Simulation summary

With r2SCAN+rVV10, we obtain for SrSn2 (space group P63/mmc) a volume of 33.2 Å³ per atom.